Calculated properties

a-Ta<sub>0.37</sub>Hf<sub>0.36</sub>Sc<sub>0.27</sub>O<sub>2.05</sub> was studied in r²SCAN+rVV10 (remark: a learned potential made the glass), where its density equals 7.48 g/cm³.